Computed values

GeLa2Ni9 (space group Cmmm, #65); r2SCAN meta-GGA; number of 4s electrons per germanium atom in filled states 1.4; occupied Ge 4s band centre relative to E_F -9.62 eV; number of 4p electrons per germanium atom in filled states 3.2; occupied Ge 4p band centre relative to E_F -3.95 eV
AgBaGeIn2 (space group I4mm, #107); r2SCAN meta-GGA; number of 5p electrons per indium atom in filled states 2.2; occupied In 5p band centre relative to E_F -3.20 eV; number of 4s electrons per germanium atom in filled states 1.5; occupied Ge 4s band centre relative to E_F -8.35 eV; number of 4p electrons per germanium atom in filled states 3.2; occupied Ge 4p band centre relative to E_F -2.58 eV
Sb2YZr (space group R-3m, #166); r²SCAN+rVV10; number of 4d electrons per yttrium atom in filled states 2.1; number of 4d electrons per zirconium atom in filled states 3.0; occupied Zr 4d band centre relative to E_F -2.75 eV; number of 5s electrons per antimony atom in filled states 1.5; occupied Sb 5s band centre relative to E_F -9.96 eV; number of 5p electrons per antimony atom in filled states 3.8
AsCoCr (space group P-62m, #189); r2SCAN meta-GGA; number of 3d electrons per chromium atom in filled states 5.1; occupied Cr 3d band centre relative to E_F -2.26 eV; number of 3d electrons per cobalt atom in filled states 7.9; occupied Co 3d band centre relative to E_F -2.24 eV; number of 4s electrons per arsenic atom in filled states 1.5; occupied As 4s band centre relative to E_F -12.83 eV
Cm2WN4 (space group Fddd, #70); r2SCAN meta-GGA; number of 2p electrons per nitrogen atom in filled states 4.0; DOS-weighted average of E − E_VBM over occupied N 2p states -2.52 eV
Pd5SiSn (space group P4/mmm, #123); r2SCAN meta-GGA; number of 4d electrons per palladium atom in filled states 9.3; occupied Pd 4d band centre relative to E_F -3.25 eV; number of 5s electrons per tin atom in filled states 1.4; occupied Sn 5s band centre relative to E_F -7.86 eV; number of 5p electrons per tin atom in filled states 2.5; occupied Sn 5p band centre relative to E_F -4.25 eV
C14H38N4NiO10 (space group P-1, #2); r²SCAN+rVV10; number of 2p electrons per carbon atom in filled states 2.7; DOS-weighted average of E − E_VBM over occupied C 2p states -6.58 eV; number of 2p electrons per oxygen atom in filled states 4.9; DOS-weighted average of E − E_VBM over occupied O 2p states -5.37 eV
EuIrSn2 (space group Cmcm); r2SCAN meta-GGA; number of 5s electrons per tin atom in filled states 1.3; occupied Sn 5s band centre relative to E_F -7.78 eV; number of 5p electrons per tin atom in filled states 2.6; occupied Sn 5p band centre relative to E_F -3.22 eV
Nb7O13 (space group P-1, #2); r2SCAN meta-GGA; number of 4d electrons per niobium atom in filled states 3.0; occupied Nb 4d band centre relative to E_F -4.92 eV; number of 2p electrons per oxygen atom in filled states 4.9; occupied O 2p band centre relative to E_F -6.01 eV
CoMnRb2S4 (space group Fddd, #70); r²SCAN+rVV10; number of 3p electrons per sulfur atom in filled states 4.8; occupied S 3p band centre relative to E_F -3.19 eV
AsCdCeO (space group P4/nmm, #129); r2SCAN meta-GGA; number of 5d electrons per cerium atom in filled states 1.3; DOS-weighted average of E − E_VBM over occupied Ce 5d states -4.68 eV; number of 4f electrons per cerium atom in filled states 1.2; DOS-weighted average of E − E_VBM over occupied Ce 4f states -0.46 eV; number of 4d electrons per cadmium atom in filled states 10; DOS-weighted average of E − E_VBM over occupied Cd 4d states -9.79 eV
C12H14BrNO2 (space group P21, #4); r²SCAN+rVV10; number of 2p electrons per nitrogen atom in filled states 3.2; DOS-weighted average of E − E_VBM over occupied N 2p states -5.37 eV; number of 4p electrons per bromine atom in filled states 5.0; DOS-weighted average of E − E_VBM over occupied Br 4p states -2.85 eV
ZrAuAl (space group Pnma); r2SCAN meta-GGA; number of 4d electrons per zirconium atom in filled states 3.1; occupied Zr 4d band centre relative to E_F -2.09 eV; number of 5d electrons per gold atom in filled states 9.5; occupied Au 5d band centre relative to E_F -5.74 eV; number of 3p electrons per aluminum atom in filled states 2.6; occupied Al 3p band centre relative to E_F -3.11 eV
C10H20N2O6 (space group P21/c, #14); r²SCAN+rVV10; number of 2p electrons per carbon atom in filled states 2.6; DOS-weighted average of E − E_VBM over occupied C 2p states -5.62 eV; number of 1s electrons per hydrogen atom in filled states 0.7; DOS-weighted average of E − E_VBM over occupied H 1s states -5.77 eV; number of 2p electrons per oxygen atom in filled states 4.7; DOS-weighted average of E − E_VBM over occupied O 2p states -3.22 eV
AgBa3O9Ta2 (space group C2/m, #12); r2SCAN meta-GGA; number of 2p electrons per oxygen atom in filled states 5.1; DOS-weighted average of E − E_VBM over occupied O 2p states -2.70 eV
Al3Pt4Zr2 (space group Cmce, #64); r2SCAN meta-GGA; number of 4d electrons per zirconium atom in filled states 2.9; occupied Zr 4d band centre relative to E_F -2.63 eV; number of 5d electrons per platinum atom in filled states 9.0; occupied Pt 5d band centre relative to E_F -4.18 eV; number of 3p electrons per aluminum atom in filled states 2.3; occupied Al 3p band centre relative to E_F -4.08 eV
skutterudite-type NiP3; r2SCAN meta-GGA; number of 3d electrons per nickel atom in filled states 8.7; occupied Ni 3d band centre relative to E_F -3.40 eV; number of 3p electrons per phosphorus atom in filled states 3.4; occupied P 3p band centre relative to E_F -5.04 eV
AgF2MnSe (space group P4/mmm, #123); r2SCAN meta-GGA; number of 4d electrons per silver atom in filled states 9.8; occupied Ag 4d band centre relative to E_F -3.67 eV; number of 3d electrons per manganese atom in filled states 5.0; occupied Mn 3d band centre relative to E_F -3.30 eV; number of 4p electrons per selenium atom in filled states 4.8; occupied Se 4p band centre relative to E_F -2.78 eV
As2LiO7Sc (space group C2, #5); r2SCAN meta-GGA; number of 2p electrons per oxygen atom in filled states 5.0; DOS-weighted average of E − E_VBM over occupied O 2p states -2.09 eV
GaPd12Y3 (space group P4/mmm, #123); r2SCAN meta-GGA; number of 4p electrons per gallium atom in filled states 1.9; occupied Ga 4p band centre relative to E_F -3.90 eV
CoGa4Ti5 (space group P4/mmm, #123); r2SCAN meta-GGA; number of 3d electrons per titanium atom in filled states 3.0; occupied Ti 3d band centre relative to E_F -1.61 eV; number of 3d electrons per cobalt atom in filled states 7.8; occupied Co 3d band centre relative to E_F -2.32 eV; number of 4s electrons per gallium atom in filled states 1.1; occupied Ga 4s band centre relative to E_F -6.97 eV
Ni3Ti2Zn (space group P-3m1, #164); r2SCAN meta-GGA; number of 3d electrons per titanium atom in filled states 3.0; occupied Ti 3d band centre relative to E_F -2.47 eV; number of 3d electrons per nickel atom in filled states 8.8; occupied Ni 3d band centre relative to E_F -2.42 eV; number of 3d electrons per zinc atom in filled states 9.9; occupied Zn 3d band centre relative to E_F -7.33 eV
Hf2CuBi (space group P21/m); r2SCAN meta-GGA; number of 6p electrons per bismuth atom in filled states 3.7; occupied Bi 6p band centre relative to E_F -3.71 eV
Y4SiBr6 (space group Pbam); r²SCAN+rVV10; number of 4d electrons per yttrium atom in filled states 1.8; occupied Y 4d band centre relative to E_F -3.28 eV; number of 3p electrons per silicon atom in filled states 3.2; occupied Si 3p band centre relative to E_F -2.23 eV; number of 4p electrons per bromine atom in filled states 5.4; occupied Br 4p band centre relative to E_F -5.22 eV